Al4SiO8 (C2/m); r²SCAN; shear elastic modulus 119 GPa; elastic modulus (E) 300 GPa; Poisson coefficient 0.25; ρ_calc 3.55 g/cc; bulk modulus B 196 GPa; Ranganathan–Ostoja-Starzewski anisotropy index 0.50; vs experiment: Al4SiO8 (mullite, Pbam): bulk modulus 167.5 GPa (single crystal, 298 K, derived from single-crystal elastic constants, resonant ultrasound spectroscopy); Al4SiO8 (mullite, orthorhombic, Pbam): density 3.124 g/cm³ (298 K)